At the transition-state theory on rev-vdW-DF2//r2SCAN+rVV10 level, HfCl4 adsorbed on a full inhibitor layer of HCOOH (bound by HCOOH + OH* → CHO2* + H2O; 4.1 per nm²), less one molecule per cell, on non-crystalline SiO₂ with 4.1 surface OH groups per square nanometer (A = 1.45 nm² per cell) (remark: not checked against measurements; one patch of a glass that a learned potential made; the slab has a lower form; with estimated vibrations) shows an Arrhenius activation energy of molecular desorption at 250 °C of 0.89 eV, a log10(k_des/s⁻¹) for molecular desorption at 150 °C of 7.1, a log10(k_des/s⁻¹) for molecular desorption at 250 °C of 9.2 and a log10(k_des/s⁻¹) for molecular desorption at 350 °C of 10.5. According to CCSD(T)//PBE0-D3(BJ), the gas-phase reaction SiMe2(NMe2)2 + HF → SiMeF(NMe2)2 + CH4 (remark: not checked against measurements; the barrier from the reactants' complex may be much higher) has a HTS − ΣH(separated reactants) at 298 K, one step of 143.7 kJ/mol. According to detailed balance with unit sticking on r2SCAN+rVV10//rev-vdW-DF2, MoCp2Cl2 adsorbed on Mo(110) (remark: the same calculation in rev-vdW-DF2 missed its lab check on binding energies; some starts fell apart, so it may be short-lived) has a log10 of the thermal desorption rate constant k_des in s⁻¹ at 200 °C of -22.1, a log10 of the thermal desorption rate constant k_des in s⁻¹ at 300 °C of -15.1 and a log10 of the thermal desorption rate constant k_des in s⁻¹ at 400 °C of -10.3. At the HSE06 level, an interstitial Ru atom in diamond cubic Si (charge -1, spin 1/2, about D2d symmetry, nucleus: Ru with 10 Si at 2.44 to 2.73 Å, part of the defect and with the most spin) (remark: transition-metal guests' couplings missed their lab check; the orbital term is left out, and may be large) shows a smallest-magnitude principal value of the ¹⁰¹Ru hyperfine tensor of 47.3 MHz, an intermediate-magnitude principal value of the ¹⁰¹Ru hyperfine tensor of 47.3 MHz, a principal component of the ruthenium-101 hyperfine interaction with the greatest magnitude of 96.0 MHz and a core-polarization part of the isotropic ¹⁰¹Ru hyperfine coupling of 17.1 MHz. At the r2SCAN with semicore states level, a Ga atom (bonded to 4 O at 1.83 to 1.92 Å) in amorphous multicomponent oxide with In, Ga and Zn cations in a mole ratio of 1:3:6 (defect-free, melt-quenched sample 4) (remark: such values missed their lab check; a learned potential made the glass) shows a C_Q(⁷¹Ga) of -11.5 MHz. According to r2SCAN-D4//ωB97X-D3(BJ), the gas-phase dissociative ionization e⁻ + nPrOH → C2H5 + CH2OH⁺ + 2 e⁻ (parent molecule: 1-propanol) has a thermochemical onset at 0 K of 10.97 eV. At the transition-state theory on r2SCAN+rVV10 level, the reaction O-[C4H12NSi]* + MoOCl4 → O-MoCl4(O[C4H12NSi])* at a full inhibitor layer of bis(dimethylamino)dimethylsilane (bound by SiMe2(NMe2)2 + H* → SiC4H12N* + C2H7N; 1.8 per nm²) on amorphous Al2O3 with 7.2 OH per nm² (1.11 nm² cell, gas at 10 Pa) (remark: not checked against measurements; from a constrained structure, not a true saddle; one patch of a glass that a learned potential made; the slab has a lower form; with estimated vibrations) shows a log10 of the prefactor of the reaction from the adsorbed state in s⁻¹ at 400 °C of 12.3 and a common logarithm of the forward reaction rate coefficient (per second, from the adsorbed state) at 400 °C of 1.3. According to r2SCAN+rVV10, the etch step *Ru + *Br → RuBr(g) (the Ru is an adatom, and takes Br from the terrace) on Ru(0001) bearing 1.0 terrace Br per nm² (surface area of 1.01 nm² per cell) (remark: the open-shell product is less sure) has a ΔE_ZPE for the reaction to the separated products of -0.05 eV. At the transition-state theory on r2SCAN+rVV10 level, the reaction [C2H5O]* + MoCl5 → Cl* + [C2H5O]MoCl4 at a full inhibitor layer of ethanol (bound by EtOH + OH* → C2H5O* + H2O; 3.4 per nm²), less one molecule per cell, on amorphous MoO₃ with 4.1 OH/nm² (model of the native oxide on Mo) (A = 1.46 nm², P = 10 Pa) (remark: not checked against measurements; one patch of a glass that a learned potential made; with estimated vibrations) shows a log10 of the prefactor of the reaction from the adsorbed state in s⁻¹ at 400 °C of 13.2 and a common logarithm of the forward reaction rate coefficient (per second, from the adsorbed state) at 400 °C of 6.1. According to r2SCAN, Ge migration by the vacancy mechanism in Al3Sc (space group Pm-3m) (on Al's site, paired with a vacancy of Al) (remark: this method missed its lab check) has a Q at fixed vacancy concentration of 0.93 eV. At the r2SCAN+rVV10 level, HfF₄ on H-terminated diamond(100)-(2×1), one H per dimer atom (coverage 0.99 × 10¹⁴ cm⁻², molecular state) shows a sum of the net atomic Bader charges over the adsorbate of -0.04 e and a vacuum level shift ΔE_vac due to adsorption of 0.31 eV. According to HSE06 on r2SCAN geometries, an extra Co atom in porous organosilicate glass (SiCOH) with two methyl groups to three Si (charge 0, mean over cells' lowest sites) (remark: not checked against measurements; the glass is a bond-switching model; this method may prefer other sites) has a solution energy with a gas-phase Co atom as reference of -0.56 eV.